DFT results

Q: What does r2SCAN meta-GGA give for Ba$_2$MgAu$_3$Ge$_4$ (space group #115)?
A: The plasma energy ħω_p is 3.92 eV, the Fermi velocity v$_F$ (rms) is 5.97 ×10⁵ m/s, the ρλ is 20.7 ×10⁻¹⁶ Ω m², the min. plasma freq. is 2.59 eV, the max. plasma freq. is 4.44 eV and the resistivity × MFP along the best axis is 16.3 ×10⁻¹⁶ Ω m².

Task: estimate the r²SCAN+U result for CeV$_3$(BO$_3$)$_4$ (space group #155).
Answer: formation energy per atom -2.81 eV/atom

Q: What does r2SCAN meta-GGA give for ScHf$_2$Ni$_3$ (space group #123)?
A: The cell volume per atom is 15.9 Å³ per atom.

Q: What does r²SCAN with spin–orbit coupling give for GaRhS$_3$ (space group #62)?
A: The valence-band spin-splitting energy is 0.00 meV, the coefficient α of the SOC-induced valence-band spin splitting is 0.00 eV Å, the conduction-band spin splitting is 0.00 meV and the spin-splitting coefficient α for conduction electrons is 0.00 eV Å.

Q: What does r²SCAN+rVV10 give for Co2PtTe6 (space group P-31m)?
A: The cell volume per atom is 23.3 Å³ per atom.

Q: What does r2SCAN meta-GGA give for PtCrGeO$_6$ (space group #102)?
A: The Ge 4p electron count per atom (filled states) is 0.9, the barycentre of the filled part of the Ge 4p band referenced to the valence band edge E$_v$ is -6.17 eV, the O 2p electron count per atom (filled states) is 4.9 and the barycentre of the filled part of the O 2p band referenced to the valence band edge E$_v$ is -4.28 eV.

Q: What does r²SCAN+rVV10 shifted to the HSE06 gap give for Rb$_4$HgAs$_2$ (space group #166)?
A: The refractive index in the long-wavelength limit is 2.34, the high-frequency relative permittivity is 5.46, the real refractive index (589 nm) is 2.96, the birefringence in the long-wavelength limit is 0.649, the Δn(589 nm) is 1.108 and the E$_{onset}$ (direct absorption, α = 1/μm) is 2.04 eV.

Q: What does r²SCAN+U give for NaZr2TiF11 (space group C2/m)?
A: The electron effective mass m$_e$* at 3° from c is 1.8 m₀ and the electron mass in a direction 3° away from the perpendicular to the b–c plane is 8.6 m₀.